Computed values

PBEsol predicts that Hf3GeO (Cmcm) has an electronic density of states near the Fermi level (within about 0.2 eV) of 0.311 states/eV per atom.
r2SCAN gives Pb2SiTeSe3 (P21/m) (on the lattice of Ba2SiTeSe3) an average nearest-neighbor distance ⟨d_NN⟩ of 2.495 Å and a mean distance d_avg of the 11 nearest atoms from the Pb site of 3.616 Å.
MS0 predicts that YAl₂BN₄ (P2/m) has a cell volume per atom of 9.6 Å³/atom.
PBEsol predicts that Y₆Si₂PTe₃ (C2/m) has an electronic density of states near the Fermi level (within about 0.4 eV) of 0.251 states/eV per atom.
PBEsol predicts that Cs₂GeClBr₃ (Immm) (biaxially strained by -3% in the (001) plane) has an effective mass of electrons of 0.13 m₀.
PBEsol predicts that anatase (TiO₂) (biaxially strained by -1% in the (001) plane) has an ε_⊥ (normal to the (001) plane) of 1.600 %.
AM05 predicts that UCo₅Si₃ (P4/mmm) (+2.25% (001) biaxial strain, out-of-plane dimension fixed) (remark: doubtful: a control may not isolate what it is meant to, or may not be quite as described) has an electronic density of states near the Fermi level (within about 0.2 eV) of 1.666 states/eV per atom and a maximum site-projected spin moment of 1.396 Bohr magnetons.
PET-MAD-S 1.6 (machine-learned potential) gives TaMoCN (P3m1) (P3m1 order with 6% unlike pairs) a cell volume per atom of 10.7 Å³/atom.